{"compound": "the aqueous oxidation of the Si-Ge bond of Si(GeH3)3-GeH3 (a cluster model of SiGe) by H2O2", "system": "3 further explicit waters, etchant at 1 mol/L, multistep oxidation", "method": "PBE0-D3(BJ)/SMD//B3LYP-D4", "remark": "this method missed its lab check", "G(reactant complex) − G(separated reactants) at 25 °C [kJ mol⁻¹]": 29.3, "G_rel of the 1st TS (Si–O formation with 2-fold H transfer, 25 °C, separated reactants as reference) [kJ mol⁻¹]": 106.6, "free energy ΔG of the reaction intermediate referenced to infinitely separated reactants (adduct, 25 °C) [kJ mol⁻¹]": 107.0, "free energy of the second transition state (formation of the Ge-O bond with cleavage of the Si-Ge and O-O bonds) with respect to the isolated reactants at 25 °C [kJ mol⁻¹]": 128.7, "Gibbs free energy of the product complex relative to the separated reactants at 25 °C [kJ mol⁻¹]": -361.9}
{"compound": "a-In-Zn-O (cation ratio In:Zn = 1:1)", "system": "Zn atom (bonded to 4 O; 3.00 Å from the defect) at an O vacancy (charge +2; the missing O was bonded to 1 In and 3 Zn; nearest metals Zn at 2.3 Å, Zn at 2.3 Å, Zn at 2.5 Å, In at 2.5 Å and Zn at 3.0 Å)", "method": "HSE06 on r2SCAN geometries", "remark": "such values missed their lab check; a learned potential made the glass", "QCC C_Q for Zn-67 [MHz]": 20.9}
{"compound": "beta-N4Si3", "space_group": "#176", "system": "interstitial boron (B_i), optimal growth conditions for doping, B at -0.51 eV on a chemical-potential scale where the pure element is 0", "method": "r2SCAN with HSE06 band edges", "remark": "a lower state may be missing; an unsure finite-size correction; not checked against measurements", "defect formation energy of the +3 charge state for E_F at the valence band edge [eV]": 0.17, "defect formation energy of the -3 charge state for E_F at the valence band edge [eV]": 19.05}
{"compound": "the Σ27 (115)[1-10] symmetric tilt grain boundary in rock-salt TiN", "method": "LAK + Landauer transport", "remark": "the same calculation in r2SCAN missed its lab check on pure metals' clean boundaries", "ASR (area-specific resistance) [fΩ m²]": 2.25, "mean electron reflectance [%]": 72.8, "areal Landauer conductance [×10¹⁵ S/m²]": 0.3231}
{"compound": "TiAl", "space_group": "P4/mmm", "system": "slip by 1/6[11-2] on (111), under 3% tensile strain along the plane's normal, counting the work against that constant stress", "method": "PBEsol on r2SCAN geometries", "remark": "not checked against measurements", "unstable SFE with out-of-plane relaxation only [mJ/m²]": 274, "generalized stacking fault energy (GSFE) at the end of the slip path, relaxed only normal to the fault plane [mJ/m²]": 181}
{"compound": "a-In-Ga-O (cation ratio In:Ga = 1:1)", "system": "In atom (neighbours O at 2.09, 2.14, 2.18, 2.19, 2.28 and 2.35 Å; nearest metal Ga at 3.02 Å; 5.27 Å from the defect) at an O vacancy (charge +1; the missing O was bonded to 3 In; nearest metals In at 2.0 Å, In at 2.1 Å, In at 2.5 Å, Ga at 3.4 Å and In at 3.4 Å)", "method": "LAK on r2SCAN geometries", "remark": "not checked against measurements; a learned potential made the glass; the isotropic part lacks core polarization; this form is never the stable one in HSE06", "isotropic hyperfine parameter a for In-115 [MHz]": 31.5, "principal ¹¹⁵In hyperfine coupling constant of least magnitude [MHz]": 30.6, "¹¹⁵In hyperfine interaction along the principal axis of second-strongest coupling [MHz]": 30.8, "¹¹⁵In hyperfine coupling tensor principal component (largest in magnitude) [MHz]": 33.2}
{"compound": "substitutional Mo on the W site in amorphous Ni55W45", "system": "mean across local environments, one per site", "method": "r²SCAN", "remark": "a learned potential made the glass", "net Bader charge of Mo [e]": 0.41, "atomic volume of Mo from Bader analysis [Å³]": 14.7, "μ(Mo) [μ_B]": 0.0, "d_NN of Mo [Å]": 2.52}
{"compound": "gas-phase reaction [MoCl5]2 → 2 MoCl5", "method": "ωB97M-V//PBE0-D3(BJ)", "remark": "not checked against measurements; a ground state's spin is unsure", "ΔH_diss(298 K) [kJ mol⁻¹]": 53.0, "Δ_rG (298 K, 1 bar) [kJ mol⁻¹]": -5, "Δ_rG (500 K, 1 bar) [kJ mol⁻¹]": -46, "Δ_rG (700 K, 1 bar) [kJ mol⁻¹]": -86}
{"compound": "4H-CSi", "space_group": "#186", "system": "iridium atom occupying a silicon lattice site (Ir_Si), 4H structure, h site of the Si sublattice, defect charge +1, scattering by free carriers omitted, mean over directions", "method": "HSE06 (partly with r2SCAN force constants) + T-matrix and Boltzmann transport", "remark": "the same calculation in r2SCAN missed its lab check on dopants that give free carriers; the defect's scattering is probably a little low; from a small supercell, whose images affect the defect strongly", "defect concentration at which κ_latt(300 K) is 10% below its defect-free value [per cm³]": 1.1e+18, "defect concentration at which κ_latt(300 K) is 50% below its defect-free value [per cm³]": 3e+19}
{"compound": "BNi4Y", "space_group": "#191", "method": "RPBE + Boltzmann transport", "remark": "the same calculation in r2SCAN missed its lab check", "ρ_a(295 K), phonon-limited [μΩ·cm]": 29.5, "ρ_c(295 K), phonon-limited [μΩ·cm]": 10.0, "phonon-limited electrical resistivity at 295 K, averaged over directions [μΩ·cm]": 17.9}
{"compound": "NbSi2", "space_group": "#180", "system": "0.2 at.% Nb-rich", "method": "RPBE + transition-state theory with r2SCAN vibrations", "remark": "the same calculation in r2SCAN missed its lab check on diffusion in compounds; a lower path may exist", "E_a of Si net-transport diffusivity (not tracer) at 300 °C, ∥ c [eV]": 1.60, "lg D of Si parallel to c at 100 °C, mass-transport diffusivity rather than tracer diffusivity, D in cm² s⁻¹": -25.8, "lg D of Si parallel to c at 300 °C, mass-transport diffusivity rather than tracer diffusivity, D in cm² s⁻¹": -18.2, "lg D of Si parallel to c at 400 °C, mass-transport diffusivity rather than tracer diffusivity, D in cm² s⁻¹": -16.1}
{"compound": "BMe3 adsorbed on Ru(0001), with a quarter layer of O in hcp hollows (2×2)", "system": "intact molecule, surface coverage 0.99 nm^-2", "method": "rev-vdW-DF2", "d_min(B_ads-O_surf) [Å]": 1.64}
{"compound": "polar orthorhombic (Pca21) Hf0.5Zr0.5O2 with Y on 6.25% of the cation sites, Ga on 6.25% of the cation sites and compensating vacancies on 3.12% of the O sites", "system": "stress-free, one quasi-random Hf14Zr14Y2Ga2O62 cell, single domain, axis 1 the long one and 3 along the polarization as counted from fluorite", "method": "r²SCAN", "remark": "not checked against measurements", "elastic stiffness coefficient c11 (Voigt notation) [GPa]": 324, "elastic stiffness coefficient c22 (Voigt notation) [GPa]": 350, "elastic stiffness coefficient c33 (Voigt notation) [GPa]": 379, "elastic stiffness coefficient c23 (Voigt notation) [GPa]": 126, "elastic stiffness coefficient c13 (Voigt notation) [GPa]": 101, "elastic stiffness coefficient c12 (Voigt notation) [GPa]": 125}
{"compound": "isolated neutral Si–Zr atom pair", "system": "lowest electronic state identified", "method": "scalar-relativistic r2SCAN", "highest occupied one-electron energy level at an internuclear separation of 0.5 Å [eV]": -4.23, "highest occupied one-electron energy level at an internuclear separation of 0.6 Å [eV]": -4.39, "highest occupied one-electron energy level at an internuclear separation of 0.7 Å [eV]": -4.35, "highest occupied one-electron energy level at an internuclear separation of 0.8 Å [eV]": -4.36, "highest occupied one-electron energy level at an internuclear separation of 0.9 Å [eV]": -3.98, "highest occupied one-electron energy level at an internuclear separation of 1 Å [eV]": -3.90}
{"compound": "the gas-phase dissociation SiMe(OH) → Si(OH) + CH3", "method": "CCSD(T)//ωB97X-D3(BJ)", "remark": "not checked against measurements", "0 K bond dissociation energy [eV]": 3.15}
{"compound": "a free-standing (110) film of 8 cation layers cut from polar orthorhombic (Pca21) ZrO2", "system": "polar axis c, with 1 × (O replaced by 2 F) on each face per 37 Å² cell", "method": "one-shot HSE06 on r2SCAN+rVV10 orbitals and geometries", "remark": "not checked against measurements", "specific surface energy (mean of both faces, relative to the crystal and free HF and H2O at 0 K) [J/m^2]": 0.2, "ΔE vs. bulk m-phase (P21/c) and free HF and H2O at 0 K [meV per cation]": 127.5, "bulk energy difference ΔE, parent phase minus monoclinic (P21/c) phase [meV per cation]": 62.4, "E_sub per substitution of 2 F for one O on the pristine slab, using HF and producing H2O (negative when energetically favoured) [eV]": -3.032, "ΔIP vs. bare film (bulk VBM reference, mean of both surfaces) [eV]": 2.11}
{"compound": "wurtzite AlN alloyed with Zn and Sn at 25% and 25% of the cation sites, respectively", "system": "stress-free, Al24Zn12Sn12N48 SQS supercell, one configuration", "method": "PBEsol", "remark": "the gap is narrow, which makes responses unsure", "basal-plane static dielectric constant at fixed strain": 11.18, "static dielectric constant along c at fixed strain": 12.85}
{"compound": "β-Ga2O3:In (C2/m, [In] = 9.5×10²⁰ cm⁻³, on 2.5% of Ga sites)", "system": "periodic array of neutral dopants, site beside 6 O, at the undoped r2SCAN lattice", "method": "r²SCAN", "remark": "not checked against measurements", "average relative change in lattice parameter for an unconstrained cell [%]": 0.269, "lattice strain along a if the cell were freed [%]": 0.304, "lattice strain along b if the cell were freed [%]": 0.320, "lattice strain normal to a and b if the cell were freed [%]": 0.184, "dopant lattice expansion coefficient β = (Δa/a)/N [Å³]": 2.83, "calculated band gap change due to dopant-induced lattice strain alone [eV]": -0.063}
{"compound": "otherwise bare NiSi(010) slab (Pnma, with b the smallest lattice parameter) carrying 3.5 H adatoms per nm²", "system": "1.13 nm² surface cell", "method": "r2SCAN+rVV10", "remark": "from a provisional projection; the starting surface has a lower form", "average ICOHP of intact back bonds to Ni and Si before modification, for surface Si that bonds to 1 added H [eV]": -2.53, "ICOHP_avg of unbroken back bonds to Ni and Si (modified surface, surface Si bonded to 1 added H) [eV]": -2.35}
{"compound": "otherwise H-covered Si(001)-2×1", "system": "reaction Cl* + H* → HCl(g) (recombinative desorption) at the two atoms of one dimer (Si-Cl and Si-H), 2.36 nm² cell", "method": "RPBE//r2SCAN+rVV10", "remark": "r2SCAN+rVV10 missed its lab check on barriers; no saddle was found", "forward activation energy [eV]": 2.50}
{"compound": "a-Al2O3 with 7.2 F/nm²", "system": "reaction Al(HCOO)2* + F* + HCOOH(g) → Al(HCOO)3* + HF(g) at a top Al atom (originally bonded to 2 O and 2 F), 1.11 nm² surface cell", "method": "r2SCAN+rVV10", "remark": "not checked against measurements; a state may be metastable; one patch of a glass that a learned potential made; the surface is metastable, as it has a lower form", "reaction energy of the ligand uptake step [eV]": -0.22}
{"compound": "isolated neutral Mn–Ga atom pair", "system": "spin treatment: unrestricted, state: lowest found", "method": "scalar-relativistic r2SCAN", "S² expectation value at an internuclear distance of 0.6 Å": 0.00, "S² expectation value at an internuclear distance of 0.7 Å": 0.00, "S² expectation value at an internuclear distance of 0.8 Å": 0.00, "S² expectation value at an internuclear distance of 0.9 Å": 0.00, "S² expectation value at an internuclear distance of 1 Å": 0.00, "S² expectation value at an internuclear distance of 1.1 Å": 2.07}
{"compound": "dissociation step [CoCl2(H2O)4]⁺ = [CoCl2(OH)(H2O)3] + H⁺ (aqueous)", "method": "PBE0-D3(BJ)/SMD//B3LYP-D4 with no outer waters and a literature proton hydration energy", "remark": "the same calculation in ωB97M-V/SMD missed its lab check; the method's mean absolute error on like measurements is 4.1 log units; a closed shell was kept, though an open one is lower", "−log₁₀ K_a (T = 25 °C)": 2.3}
{"compound": "CoSi", "space_group": "#198", "system": "randomly distributed Si vacancies, defect site fraction 3.1/100 overall, 6% on Si sites, spin-polarized with FM initial guess", "method": "LDA on PBEsol geometries", "average magnitude of the atomic magnetic moments [μ_B]": 0.01, "maximum magnitude of the on-site magnetic moment [μ_B]": 0.51}
{"compound": "HfO2/SiO2 (Al-doped) on Si(001)", "system": "O atom (bonded to 2 Si at 1.60 to 1.67 Å with an angle of 137°; 1.6 Å from the defect's centre; 0.2 Å into the Si from the Si/SiO2 interface at the channel's upper face) at a Si dangling bond (backed by two Si and one O) (charge +1; 1.0 Å into the Si from the Si/SiO2 interface at the channel's upper face) in a stack", "method": "HSE06", "remark": "one small model of the interface", "q_IAO(O) in the ground state [e]": -0.86}
{"compound": "methylated amorphous SiO2 (a model of SiOCH), with 2.8 Si-CH3 and 1.4 OH per nm²", "system": "reaction [CH2O3S]H* + RuO4 → [CH2O3S]ORuO2(OH)* at a full inhibitor layer of methanesulfonic acid (bound by MeSO3H + OH* → CH3SO3* + H2O; 0.7 per nm²), 1.45 nm² cell, gas at 10 Pa", "method": "transition-state theory on ωB97M-V//r2SCAN+rVV10", "remark": "not checked against measurements; an unconfirmed saddle; its electronic state is in doubt; one patch of a glass that a learned potential made; the slab may have a lower form; with estimated vibrations", "log10[k(250 °C)/s⁻¹] for the adsorbed precursor state reacting": -3.3}
{"compound": "tetragonal (P42/nmc) Hf0.5Zr0.5O2 with Lu on 6.25% of the cation sites and compensating vacancies on 1.56% of the O sites", "system": "clamped to the polar phase's (111) plane at +2% biaxial strain, in its own lowest orientation, one quasi-random Hf15Zr15Lu2O63 cell", "method": "r²SCAN", "remark": "the same calculation in r2SCAN+rVV10 missed its lab check; the tetragonal cell is distorted, and is tetragonal only on average", "direction-averaged clamped-strain static permittivity": 42.3, "static κ normal to the film at fixed strain, fourfold axis about 55° off the film normal": 26.3, "lowest principal static κ at fixed strain": 20.7, "intermediate principal value of the clamped static dielectric tensor": 31.9, "highest principal component of the static clamped-strain permittivity": 74.1}
{"compound": "substitutional Pd on the Ta site in amorphous Ta2N", "system": "mean across local environments, one per site", "method": "r²SCAN", "remark": "not checked against measurements; a learned potential made the glass; some hops differ from the host atom's; only 1 site gave a value; sites were chosen for an easy hop of the host's atom", "solute–vacancy binding energy for an adjacent Ta vacancy (positive = attraction) [eV]": 0.17, "activation energy of the vacancy hop relative to that of Ta itself (difference in barriers minus vacancy binding) [eV]": -0.59}
{"compound": "isolated neutral Ti–Ag atom pair", "system": "Ti → Ag (at rest), vs. E_lab, classical scattering on the repulsive part of V(r), lowest state found", "method": "scalar-relativistic r2SCAN", "remark": "not checked against measurements", "S_n at 144 eV [eV Å²]": 247, "S_n at 433 eV [eV Å²]": 459, "S_n at 1444 eV [eV Å²]": 846, "S_n at 4331 eV [eV Å²]": 1310}
{"compound": "gaseous Co(CO)2(NO)(N2)", "system": "name: dicarbonyl(dinitrogen)(nitrosyl)cobalt", "method": "ωB97M-V//ωB97X-D3(BJ)", "remark": "spin-contaminated", "IE_v [eV]": 7.85}
{"compound": "bare W(110)", "system": "reaction Hthd → C11H19O2* + H* (in which further bonds part too; Hthd = 2,2,6,6-tetramethyl-3,5-heptanedione (enol)), 1.48 nm² cell, gas at 10 Pa", "method": "transition-state theory on r2SCAN+rVV10", "remark": "this method missed its lab check on sticking probabilities; other bonds change too", "log10 of the reverse rate constant in s⁻¹ at 250 °C": 1.9}
{"compound": "surface reaction COH_ads → OH_ads + C_ads over Rh(211)", "method": "rev-vdW-DF2", "remark": "this method missed its lab check", "intrinsic activation energy of the surface step, from the adsorbed reactant [eV]": 0.92}